First-principles data

Formula; Symmetry; Case; Method; Remark; Result
monoclinic Ba2LuBiO6; C2/m; neutral Ba vacancy, supercell of 30 atoms; r2SCAN+rVV10; -; "net spin moment of the cell 2 μB; largest spin moment on one atom 0.190 μB"
tetragonal CaLaIr4P4; P4/mmm; -; r2SCAN; -; density of states within about 0.4 eV of the Fermi level 0.457 states/eV per atom
orthorhombic In4PAs3; Pmn21; neutral As vacancy (site 2 of 3), 32-atom cell, μ_i = μ_i(pure element); LDA; doubtful: it includes the strain energy of another functional's geometry; formation energy 2.44 eV
Hf3Au5; P4/mmm; -; MACE-MPA-0 (machine-learned potential); -; volume 18.8 Å³/atom
HfNbCSn; -; (10-10) film, about 8 Å thick, with Al for the outermost Sn; HISS; -; density of states within about 0.2 eV of the Fermi level 0.554 states/eV per atom
Na3Sr3Sb2Bi; -; film with its surfaces parallel to the (10-10) planes, slab thickness of about 14 Å, indexed in the ordered cell, Sr atoms nearest the surface replaced with Eu; PBEsol; -; "mean distance to the nearest neighbour 3.175 Å; height between the outermost atoms 12.59 Å; distance from a replaced site to the nearest atom of the rest of the film 3.092 Å"
In2Al3P2As3; Cm; neutral Al-on-P antisite (next to 4 Al), 30-atom cell; PBEsol; doubtful; computed widest gap near the Fermi level 0.520 eV
(010) orthorhombic CdHg2SeTe2 surface; Cmc21; film thickness 11.7 Å; HSE06; -; computed smallest direct gap 1.316 eV